Calculated properties

| Crystal | System | Method | Remark | Result |
|---|---|---|---|---|
| B3 aluminum arsenide | H_{As}, 1×10²⁰ cm⁻³ defects in the +2 charge state, H displaced from the lattice site on relaxation, without phonon–carrier scattering | PBEsol (partly with r²SCAN force constants) + T-matrix and Boltzmann transport | the same calculation in r2SCAN missed its lab check on dopants that give free carriers; the defect's scattering is probably a little low | kL (T = 200 K) 26.7 W/(m·K); kL (T = 400 K) 16.9 W/(m·K); kL (T = 600 K) 12.8 W/(m·K) |
| gas-phase Mo(NH₂)₄ fragmentation yielding Mo(NH₂)₃ and NH₂ | - | PBE0-D3(BJ)//ωB97X-D3(BJ) | not checked against measurements | bond dissociation energy at 0 K 2.84 eV |